PBEsol predicts that H solute atom at the [001] symmetric tilt Σ5 (310) grain boundary in face-centred cubic Al (solute coverage of one atom per 1.01 nm²) (remark: the same calculation in r2SCAN missed its lab check) has a segregation energy from interstitial solution in bulk aluminum to the energetically most favourable site (negative if bound) of -0.27 eV.